{"formula": "GaF3(01-12) with one added GaF3 unit", "case": "added Ga atom (originally bonded to 6 F) carrying 2 C2H5 (the surface has 2 F fewer), 2.01 nm² cell", "xc": "r2SCAN+rVV10", "q_Bader(Ga) [e]": 1.48, "total ligand charge by Bader partitioning [e]": -0.61, "displacement of the Ga atom away from the surface [Å]": 0.98, "minimum Ga-surface bond length [Å]": 1.99, "remaining surface coordination of the Ga atom, ligands excluded": 2}